Simulation summary

the reaction Ta(C2H5)F4* + H* → TaF4* + C2H6* on Al-terminated Al3Ta(110) by optB88-vdW//rev-vdW-DF2 (remark: this method puts whole depositions too far uphill) → reaction energy (each species adsorbed separately) -0.61 eV